rev-vdW-DF2 run on CH3CCCCH3/Mo(110) adsorption system finished: net charge of the adsorbed species by Bader analysis = -1.57 e, Δφ on adsorption at 1.12 nm² per adsorbate = -0.55 eV, highest unscaled harmonic adsorbate frequency ω_max = 2984 cm^-1
rev-vdW-DF2 run on cyclo-CH2CH2CH2CH2CH adsorbed on Ir(111) finished: net charge of the adsorbed species by Bader analysis = -0.02 e, Δφ on adsorption at 1.03 nm² per adsorbate = -0.80 eV, highest unscaled harmonic adsorbate frequency ω_max = 2995 cm^-1
r2SCAN+rVV10 run on trimethyl(pyrrolidino)silane adsorbed on amorphous SiO2 with 4.1 F per nm², coverage 0.69 per nm², intact (remark: one small patch, and a learned potential made the glass; the surface is metastable, as it has a lower form) finished: net charge of the adsorbed species by Bader partitioning = 0.04 e, vacuum level shift ΔE_vac due to adsorption = -0.10 eV
rev-vdW-DF2 run on RuO(CH2CHCHCH2)/Ru(10-11) adsorption system finished: net charge of the adsorbed species by Bader analysis = -0.78 e, Δφ on adsorption at 0.93 nm² per adsorbate = -0.74 eV, highest unscaled harmonic adsorbate frequency ω_max = 3078 cm^-1
rev-vdW-DF2 run on SiCl2SiCl3 adsorbed on the O-precovered (9.7 nm⁻²), Si-terminated (112) surface of tetragonal MoSi2, 1.24 nm² cell (remark: the surface itself rearranges; the layer rearranges into a lower form than its reference; the layer has a lower arrangement that the search missed; the search may have missed a lower arrangement of the layer; may include a further rebuilding of the surface) finished: net charge of the adsorbed species by Bader analysis = -0.13 e, work function change upon adsorption, ΔΦ = 0.10 eV, highest unscaled harmonic adsorbate frequency ω_max = 576 cm^-1
rev-vdW-DF2 run on adsorbed HCl on Rh(111) with preadsorbed CO at 7.9 per nm², 1.01 nm² cell finished: net charge of the adsorbed species by Bader analysis = 0.12 e, work function change upon adsorption, ΔΦ = -0.47 eV, highest unscaled harmonic adsorbate frequency ω_max = 2102 cm^-1
r2SCAN+rVV10 run on HfCl4(ads) on diamond(111) with one C–H bond per topmost C atom, coverage 1.14 per nm², intact finished: net charge of the adsorbed species by Bader partitioning = -0.02 e, vacuum level shift ΔE_vac due to adsorption = 0.03 eV
r2SCAN+rVV10 run on H adatom on clean In0.5Ga0.5As(110), coverage 0.69 per nm² (remark: the alloy is an ordered stand-in) finished: net charge of the adsorbed species by Bader partitioning = -0.22 e, vacuum level shift ΔE_vac due to adsorption = -0.08 eV, modulus of the adsorbate's Hirshfeld-projected spin magnetic moment = 0.00 μ_B
rev-vdW-DF2 run on CH2CCH adsorbed on Ru/Si-terminated CsCl-type RuSi(110) finished: net charge of the adsorbed species by Bader analysis = -1.58 e, Δφ on adsorption at 0.97 nm² per adsorbate = -0.31 eV, highest unscaled harmonic adsorbate frequency ω_max = 3045 cm^-1
r2SCAN+rVV10 run on benzotriazole adsorbed on bare NiSi(010), in the setting Pnma, whose b is the shortest axis, coverage 0.89 per nm², intact (remark: the thin slab distorts; the surface is metastable, as it has a lower form) finished: net charge of the adsorbed species by Bader partitioning = -1.29 e, adsorption-induced work function change = -0.73 eV
r2SCAN+rVV10 run on acetone adsorbed on bare Cu(111), coverage 1.14 per nm², intact finished: net charge of the adsorbed species by Bader partitioning = -0.01 e, adsorption-induced work function change = -1.60 eV
r2SCAN+rVV10 run on NO adsorbed on CH3-terminated Si(111), with one CH3 on each top Si atom, coverage 0.87 per nm², intact (remark: the gap nearly closes, so it's sensitive to the cell and method; at best metastable, as a reacted form is lower in r2SCAN+rVV10) finished: net charge of the adsorbed species by Bader partitioning = -0.02 e, vacuum level shift ΔE_vac due to adsorption = 0.03 eV, modulus of the adsorbate's Hirshfeld-projected spin magnetic moment = 0.99 μ_B